Calculated properties

1. amorphous phase of InGaZnO$_4$ (3 K/ps quench), H atom (neighbours Ga at 1.67 Å (which has 3 O), Zn at 1.97 Å (3 O), In at 2.27 Å (4 O); nearest O at 2.70 and 2.80 Å) at an O vacancy holding two H (charge +2; as one H on metal and a hydroxyl; the missing O was bonded to 2 In, 1 Ga and 1 Zn; nearest metals Ga at 1.9 Å, Zn at 2.1 Å, In at 2.3 Å, In at 2.5 Å and Zn at 3.3 Å): DFT-r2SCAN (remark: such values missed their lab check, which had only other elements; a learned potential made the glass) quadrupolar coupling C_Q(²H) 0.050 MHz, EFG asymmetry parameter η 0.35